Simulation summary

transition-state theory with Eckart tunneling on CCSD(T)//ωB97X-D3(BJ) run on the gas-phase addition MoO2Br2 + H2O → MoO(OH)2Br2 (remark: not checked against measurements; may be far slower at low pressure; its basis overbinds saddles with such heavy atoms, so the barrier is probably too low) finished: log10 of the rate constant in cm³ molecule⁻¹ s⁻¹ (100 °C, high-pressure limit) = -25.6, log10 of the rate constant in cm³ molecule⁻¹ s⁻¹ (200 °C, high-pressure limit) = -23.2, log10 of the rate constant in cm³ molecule⁻¹ s⁻¹ (300 °C, high-pressure limit) = -21.5, log10 of the rate constant in cm³ molecule⁻¹ s⁻¹ (400 °C, high-pressure limit) = -20.3
PBEsol (partly with r2SCAN force constants) + T-matrix and Boltzmann transport run on 4H-silicon carbide (space group P63mc), bismuth substitutional on silicon, 4H polytype, hexagonal (h) Si site, charge +1, no free-carrier scattering, 1e20 defects/cm³, averaged over directions (remark: the same calculation in r2SCAN missed its lab check on dopants that give free carriers; the defect's scattering is probably a little low; from a small supercell, whose images affect the defect strongly) finished: lattice thermal conductivity at 200 K = 168 W/(m K), lattice thermal conductivity at 400 K = 104 W/(m K), lattice thermal conductivity at 600 K = 76.5 W/(m K)
r2SCAN meta-GGA run on added hydrogen atom in amorphous Pd78Cu6Si16, in one cell, at the most stable site, with nearby atoms Pd 1.81, Pd 1.81, Pd 1.87, Pd 1.87 Å away (remark: a learned potential made the glass) finished: Bader charge of H = -0.06 e, rough partial volume of H = 2.8 Å³, largest displacement of a host atom (one of Pd) = 0.15 Å
r2SCAN+rVV10 run on a free-standing (101) film of 6 cation layers cut from rutile (P42/mnm) SnO2, with 1 × (O replaced by 2 F) on each face per 27 Å² cell (remark: not checked against measurements) finished: surface stress along the cell's 4.75 Å edge (positive if tensile) = 0.97 N/m, surface stress perpendicular to the cell's 4.75 Å edge (positive if tensile) = 1.47 N/m, magnitude of the shear surface stress along the cell's 4.75 Å edge = 0.01 N/m
LAK on r2SCAN geometries run on amorphous mixed oxide of indium, gallium and zinc in the atomic proportions 10:1:1, O atom (bonded to 3 In; 3.52 Å from the defect) at an O vacancy holding one H (charge +1; as H on metal; the missing O was bonded to 3 In; nearest metals In at 2.1 Å, In at 2.2 Å, In at 2.3 Å, In at 3.5 Å and In at 3.8 Å) (remark: such values missed their lab check; a learned potential made the glass) finished: quadrupole coupling C_Q of ¹⁷O = 4.81 MHz
ωB97M-V/C-PCM//B3LYP-D4 run on H3PO4-assisted Si-N hydrolysis step in aqueous etching of SiCN (modeled by the Si(NH2)3-NHSi(CH3)3 cluster), 3 further explicit waters, etchant at 1 mol/L, an alternative to the lowest path found, associative path (remark: this method missed its lab check; ωB97M-V's Si-N barriers are far below those from measured etch rates) finished: Gibbs energy barrier at 25 °C (largest rise from the reactants or any minimum reached first) = 86.9 kJ/mol
transition-state theory on HSE06-D3(BJ)//r2SCAN+rVV10 run on H/Si(111) at a coverage of one H on every top-layer Si atom, etch step (*Si)GeH2Cl + HCl(g) → *SiH + GeH2Cl2(g) (HCl breaking the last Ge-Si back bond), 1.15 nm² cell (remark: r2SCAN+rVV10 missed its lab check on barriers) finished: log10 of the rate of crossing the barrier in s⁻¹ (from the gas at 1 Torr, per free site, 25 °C) = -24.7, log10 of the rate of crossing the barrier in s⁻¹ (from the gas at 1 Torr, per free site, 250 °C) = -13.0, log10 of the rate of crossing the barrier in s⁻¹ (from the gas at 1 Torr, per free site, 600 °C) = -6.6, log10 of the rate constant of crossing the barrier in s⁻¹ (from the adsorbed state, 25 °C) = -19.7, log10 of the rate constant of crossing the barrier in s⁻¹ (from the adsorbed state, 250 °C) = -6.2, log10 of the rate constant of crossing the barrier in s⁻¹ (from the adsorbed state, 600 °C) = 1.0
LAK on r2SCAN geometries run on non-crystalline In-Ga oxide of metal composition In:Ga = 3:1, In atom (bonded to 5 O; 3.77 Å from the defect) at an O vacancy holding two H (charge +2; as one H on metal and a hydroxyl; the missing O was bonded to 1 In and 2 Ga; nearest metals In at 1.8 Å, Ga at 1.8 Å, Ga at 2.7 Å, Ga at 2.9 Å and Ga at 3.5 Å) (remark: such values missed their lab check, which had only other elements; a learned potential made the glass) finished: quadrupole coupling C_Q of ¹¹⁵In = 240 MHz
DFT (PBEsol) run on monoclinic hafnium oxide, aluminum substitutional on hafnium, charge -1 finished: on-site force constant of Al (softest direction) = 9.9 eV/Å², on-site force constant of Al (intermediate direction) = 10.9 eV/Å², on-site force constant of Al (stiffest direction) = 15.5 eV/Å²
ωB97M-V/SMD//B3LYP-D4 run on first intermediate in the aqueous cleavage of the Ge-Ge bond of GeH(GeH3)F-GeH3 (a cluster model of germanium) by water, 3 further explicit waters, in pure water, associative path; at this point: adduct finished: Ge-Ge Wiberg bond order (bond to the leaving group) = 0.97, intrinsic atomic orbital charge on the central Ge = 0.58 e, intrinsic atomic orbital charge on the leaving Ge = 0.27 e, Ge-O Wiberg bond order (new bond) = 0.17
r2SCAN+rVV10 run on AlN in the flat-layer P6_3/mmc-type hexagonal structure (planarity imposed), 8.33% of cation sites occupied by Gd, clamped to the wurtzite phase's (0001) plane at -3% biaxial strain, one quasi-random Al44Gd4N48 cell finished: mean Bader charge of Al = 2.50 e, mean Bader charge of Gd = 1.85 e, mean Bader charge of N = -2.44 e
LAK on r2SCAN geometries run on amorphous In-Ga-Zn oxide (In:Ga:Zn = 5:1:3), O atom (bonded to 4 In at 2.11 to 2.27 Å), defect-free, quenched sample 2 (remark: such values missed their lab check; a learned potential made the glass) finished: quadrupole coupling C_Q of ¹⁷O = 0.88 MHz